{"compound": "Ta3Mo2Ga3C", "space_group": "P6_3/mcm", "method": "PBE", "calculated band gap [eV]": 0.00}
{"compound": "Sr3Ga2N4", "space_group": "Pnna", "method": "HSE06", "calculated band gap [eV]": 2.78}
{"compound": "NaBa2TcH6", "space_group": "Fm-3m", "method": "HSE06", "calculated band gap [eV]": 2.14}
{"compound": "KLiTe", "space_group": "P6_3/mmc", "method": "HSE06", "calculated band gap [eV]": 3.17}